r2SCAN run on orthorhombic CaMg2Au6 (Immm) finished: average Ca Bader charge = 1.44 e, average Mg Bader charge = 1.63 e, average Au Bader charge = -0.78 e